Computed values

[r2SCAN, quasi-harmonic to first order] hexagonal As1 La1 Ni1 O6 (space group P6₃22): (∂P/∂T)_V at 300 K (r2SCAN) = 2.08 MPa/K, axial thermal expansivity along a at T = 300 K from r²SCAN = 5.7 10⁻⁶/K, r2SCAN lattice thermal expansion coefficient (1/b)(db/dT) at 300 K = 5.7 10⁻⁶/K, αc (300 K, r²SCAN) = 1.4 10⁻⁶/K